The band of the antisymmetric Hf-Cl stretch of Cl bonded to Hf and In (one mode per cell) at the reacting site after the step HfCl4 → HfCl3* + Cl* on bare InP(110) surface (computational cell 1.5 nm² in area) was studied in PBEsol (remark: the product may have lower forms), where its mean length of the stretching bonds equals 2.330 Å.

An O atom (bonded to 3 In and 1 Ga; 2.97 Å from the defect) at an O vacancy holding one H (charge +1; as H on metal; the missing O was bonded to 2 In and 1 Ga; nearest metals Ga at 1.9 Å, In at 2.1 Å, In at 2.2 Å, In at 3.4 Å and In at 3.6 Å) in amorphous In-Ga mixed oxide with a molar In-to-Ga ratio of 2:1 was studied in LAK on r2SCAN geometries (remark: such values missed their lab check; a learned potential made the glass), where its quadrupole coupling C_Q of ¹⁷O equals -2.98 MHz.

Within HSE06 ΔSCF on r2SCAN+rVV10 geometries, a surface Zr atom (bonded to 6 O, and to Br of the adsorbate; 1.1 Å below the adsorbate-free surface's top heavy atom) beside intact adsorbed HBr on bare m-ZrO2(-111) surface (adsorbate coverage of 0.75 per nm²) (remark: its lab check passed, but had no case like this; its calibration, in a metal, may not carry over; at best metastable, as a reacted form is lower; less sure for a transition metal in a compound) is found to have a core-level Zr 3d5/2 binding energy (from the vacuum level of the adsorbate-free surface, calibrated to one measured line) of 186.97 eV.

Within HSE06-D3(BJ)//r2SCAN+rVV10, the reaction SiH3(g) + Cl* → SiH3Cl(g) (abstraction by a radical) at a surface Sn atom next to Ge on Cl-covered Ge(001)-2×1 (2.56 nm² cell) (remark: not checked against measurements) is found to have a reaction energy (from the separated reactants to the separated products) of -1.24 eV, a reaction energy (from the separated reactants to the adsorbed products, before desorption) of -1.61 eV and a desorption energy of the gaseous product of 0.37 eV.